Compound & Space group & System & Functional & Remark & Result \\
\hline
one Se atom on free-standing graphene with a divacancy whose 4 rim atoms each carry one H & - & at the transition state for passing through & r2SCAN+rVV10 & - & total spin moment Ms 0.00 μB \\
an O vacancy with added N near the interface of monoclinic HfO2(001) on amorphous SiO2 & - & 0.6 Å into the amorphous SiO2 from interface 1 & HSE & one site in one model; not checked against measurements & binding energy Eb referenced to an isolated N atom, positive for a bound state, with the defect charge unchanged at 0 4.71 eV; binding energy Eb referenced to an isolated N atom, positive for a bound state, with the defect charge unchanged at -1 7.95 eV; binding energy (positive if bound) relative to a free N atom (Fermi level at mid-gap of monoclinic HfO2) 2.68 eV; binding energy (positive if bound) relative to a free N atom (Fermi level at the CBM of monoclinic HfO2) 7.95 eV \\
amorphous In-Ga-Zn oxide (In:Ga:Zn = 2:1:2) & - & H atom (neighbours In at 1.90 Å (which has 5 O); nearest O at 2.28 and 2.56 Å; H at 1.264 Å) at two interstitial H from a split H2 (charge 0; as one H on metal and a hydroxyl; the metals nearest to either H are In at 1.9 Å, Zn at 2.4 Å, Zn at 2.4 Å, Zn at 2.5 Å and Zn at 2.5 Å) & HSE06 on r2SCAN geometries & such values missed their lab check, which had only other elements; a learned potential made the glass & ²H NMR quadrupolar coupling parameter C_Q 0.037 MHz; electric-field-gradient (EFG) asymmetry η 0.74 \\
initially bare GaAs(110), after adsorbing 4.4 O per nm² & - & reaction H2O(g) → O(surface) + H2(g), 1.35 nm² cell & (RPA+rSE)@PBEsol//r2SCAN+rVV10 & r2SCAN+rVV10 missed its lab check on metals; a rebuilt layer, which a real surface needn't reach & mean ΔE_rxn from zero up to this coverage -0.40 eV \\
4H-carborundum & - & Be on the Si site, polytype: 4H, defect charge: -1, total spin: 1/2, Si site: hexagonal, approx. defect point group: Cs & r2SCAN on HSE06 geometries & - & total spin-up minus spin-down population of the Be atoms 0.05 electrons; total spin-up minus spin-down population of the C atoms 0.92 electrons; total spin-up minus spin-down population of the Si atoms 0.04 electrons \\
short-circuited TiN(111)/ZrO₂(001)/TiN(111) capacitor with a polar Pca2_1 film and Ti-terminated electrodes & - & 8 cation planes thick, rock-salt TiN strained to fit the film, abrupt single-domain model, polarization counted from cubic fluorite, with 1 O removed for each outermost cation at its top interface & PBEsol on r2SCAN+rVV10 geometries & not checked against measurements; a band edge is near the Fermi level in r2SCAN+rVV10, so carriers may spill into the film; electrons in the film probably pin an interface's barrier; such voltages were far off in lab checks, mostly with the wrong sign & top-minus-bottom electron barrier asymmetry at D = 0, expressed as a voltage 0.07 V \\
N/Nb(110) with 9.8 N atoms nm⁻² adsorbed on the originally clean surface & - & reaction N(g) → N(surface), lateral cell area of 0.92 nm² & RPBE//r2SCAN+rVV10 & r2SCAN+rVV10 missed its lab check; a rebuilt layer, which a real surface needn't reach & mean ΔE_rxn from zero up to this coverage -7.16 eV \\
amorphous Ga-Zn mixed oxide with a molar Ga-to-Zn ratio of 5:1 & - & O atom (bonded to 3 Ga; 3.20 Å from the defect) at an O vacancy (charge 0; the missing O was bonded to 1 Ga and 2 Zn; nearest metals Ga at 1.5 Å, Zn at 1.6 Å, Zn at 2.5 Å, Ga at 3.2 Å and Ga at 3.5 Å) & r²SCAN & not checked against measurements; a learned potential made the glass; with the core hole its sign may differ & O 1s BE shift (initial state only) vs. mean O BE of the defect-free film -0.25 eV; initial-state chemical shift of the O 1s XPS binding energy from the same atom's defect-free value -0.32 eV \\
interstitial C near the interface of SiO2 on 4H-SiC(1-100) & - & 0.6 Å into the amorphous SiO2 from interface 2, bonded to 1 O + 1 Si at charge +2, bonded to 3 Si at charge -2, Fermi level at the VBM of 4H-SiC, against graphite & HSE & one site in one model; includes a wider rearrangement of the stack; its rebonding leaves an atom further out short of a bond; the defect moves or rebonds away from this site; not checked against measurements & formation energy, charge state -2 10.83 eV \\
yttrium and hydrogen co-doped monoclinic Hf₀.₅Zr₀.₅O₂ (P21/c) with cation-site and anion-site dopant fractions of 6.25% and 3.12% respectively & - & 0 GPa, Hf₁₅Zr₁₅Y₂O₆₂H₂ quasirandom supercell, single configuration & GGA-PBEsol & not checked against measurements & energy referenced to the polar Pca21 structure -48.1 meV per formula unit \\
hydrogenated amorphous silicon carbide (SiC:H) with 42% H (modelled as Si40C44H60) & - & reaction Si-CH3 + CH3OH → Si-OCH3 + CH4 of one molecule with one Si-CH3 bond, at one 1.85 Å bond picked for a low transition state, with the attacked Si bonded to 4 C, and the leaving C to 3 H and 1 Si at angles of 105°, 111° and 116° to the bond, in the product & r2SCAN+rVV10 & the glass is a bond-switching model & net Bader charge of the silicon atom under attack 2.90 e; Bader effective charge of the O atom originating from the molecule -1.39 e \\
diamond-cubic germanium & Fd-3m & H in an interstitial position, defect charge of -1 & PBEsol (partly with r2SCAN force constants) + T-matrix & not checked against measurements; from a small supercell, whose images affect the defect strongly; the host's gap nearly or wholly closes in this functional; sensitive to a small gap between the defect's levels & lowest phonon scattering resonance frequency (sharp or broad) from phase-shift analysis 1.9 THz \\